compound & system & method & remark & result \\
\hline
AlCl3 adsorbed on Al-terminated Al3Ti(110) precovered with 3.6 N(CH3)2 per nm² & 1.4 nm² cell & RPBE//rev-vdW-DF2 & the same calculation in rev-vdW-DF2 missed its lab check on clean surfaces & adsorption energy (negative if bound) -0.02 eV; change in adsorption energy from the clean surface (positive if weaker) 1.20 eV \\
PF$_{3}$-precovered Rh(111) (3.0 PF$_{3}$ per nm²) with adsorbed HI & 1.01 nm² cell & r2SCAN+rVV10//rev-vdW-DF2 & the same calculation in rev-vdW-DF2 missed its lab check on clean surfaces; the slab's lower magnetic state isn't used & adsorption energy (negative if bound) -1.06 eV \\
ZnEt2 adsorbed on bare monoclinic ZrO2(001) & coverage 0.93 per nm², intact & RPBE-D3//r2SCAN+rVV10 & not checked against measurements; the surface is metastable, as it has a lower form & adsorption energy (negative if bound) -0.91 eV \\
Ni(CO)$_{4}$* on Al/Ni-terminated NiAl(110) precovered with 4.3 CO/nm² & 0.94 nm² cell & optB88-vdW//rev-vdW-DF2 & the same calculation in rev-vdW-DF2 missed its lab check on clean surfaces; an adsorbed state may be short-lived; it may split as it lands & adsorption energy (negative if bound) -1.39 eV; change in adsorption energy from the clean surface (positive if weaker) 0.27 eV \\
RhCl(CO)$_{2}$ on MnP-type RhSi(011) (axes b < a < c), Si termination, precovered with 7.6 Cl per nm² & 1.58 nm² cell & r2SCAN+rVV10//rev-vdW-DF2 & the same calculation in rev-vdW-DF2 missed its lab check on clean surfaces; the layer rearranges into a higher form than its reference, and a lower one may exist; an adsorbed state may be short-lived & adsorption energy (negative if bound) -2.35 eV \\
SiH2Cl2 adsorbed on Si-terminated PtSi(011) (axes b < a < c) precovered with 4.4 PF3 per nm² & 1.58 nm² cell & RPBE//rev-vdW-DF2 & the same calculation in rev-vdW-DF2 missed its lab check on clean surfaces; the layer has a lower arrangement that the search missed; the search may have missed a lower arrangement of the layer & adsorption energy (negative if bound) 0.10 eV; change in adsorption energy from the clean surface (positive if weaker) -0.13 eV \\
(CH3)3CNH2 adsorbed on Ru(0001) precovered with 4.9 C2H5 per nm² & 1.02 nm² cell & r2SCAN+rVV10//rev-vdW-DF2 & the same calculation in rev-vdW-DF2 missed its lab check on clean surfaces; the layer rearranges into a higher form than its reference, and a lower one may exist; the layer has a lower arrangement that the search missed; the search may have missed a lower arrangement of the layer & adsorption energy (negative if bound) -0.70 eV; change in adsorption energy from the clean surface (positive if weaker) 0.95 eV \\
azabenzene on bare IrO$_{2}$(110) & coverage 0.83 per nm², intact & rev-vdW-DF2 & the same calculation in r2SCAN+rVV10 missed its lab check; the thin slab distorts & adsorption energy (negative if bound) -2.66 eV \\
Cl$_{2}$ + bare rutile SnO$_{2}$(110) system & coverage 0.78 per nm², intact & HSE06-D3//r2SCAN+rVV10 & not checked against measurements; depends on the slab's thickness; at best metastable, as a reacted form is lower in r2SCAN+rVV10 & adsorption energy (negative if bound) -0.72 eV \\
O$_{3}$ on the bare dimer-reconstructed (100) surface of diamond, (2×1) with symmetric dimers & coverage 0.99 per nm², intact & RPBE-D3//r2SCAN+rVV10 & the same calculation in r2SCAN+rVV10 missed its lab check & adsorption energy (negative if bound) -4.27 eV \\
Si2H6 adsorbed on Si(111), with one Cl on each top Si atom & coverage 0.87 per nm², intact & ωB97M-V//r2SCAN+rVV10 & not checked against measurements; at best metastable, as a reacted form is lower in r2SCAN+rVV10 & adsorption energy (negative if bound) -0.25 eV \\
MeCpH adsorbed on Al-terminated D023-ZrAl3(110) & MeCpH: 1-methylcyclopentadiene & r2SCAN+rVV10//rev-vdW-DF2 & the same calculation in rev-vdW-DF2 missed its lab check & adsorption energy (negative if bound) -1.16 eV; formation energy (against CH4(g) and H2(g)) 6.15 eV \\
W(CO)$_{6}$ on clean GaN(10$\bar{1}$0) & coverage 1.01 per nm², intact & rev-vdW-DF2//r2SCAN+rVV10 & not checked against measurements; at best metastable, as a reacted form is lower in r2SCAN+rVV10 & adsorption energy (negative if bound) -1.81 eV \\
W(NtBu)2(NMe2)2 adsorbed on hydroxylated bixbyite In2O3(111), with 3.4 bridging OH per nm² & coverage 0.56 per nm², intact & ωB97M-V//r2SCAN+rVV10 & not checked against measurements; a bond of the surface opens & adsorption energy (negative if bound) -2.09 eV \\
MoO$_{2}$I$_{2}$(ads) on Si-precovered Mo(321) with an Si areal density of 5.4 × 10^14 cm⁻² & 1.11 nm² cell & r2SCAN+rVV10//rev-vdW-DF2 & the same calculation in rev-vdW-DF2 missed its lab check on clean surfaces; it may split as it lands & adsorption energy (negative if bound) -4.97 eV \\
CoCp2 adsorbed on hydroxylated wurtzite ZnO(0001), with 5.6 bridging OH per nm² & coverage 0.92 per nm², intact & r2SCAN+rVV10 & not checked against measurements; the slab has an unscreened polarization field; at best metastable, as a reacted form is lower in r2SCAN+rVV10 & adsorption energy (negative if bound) -0.77 eV \\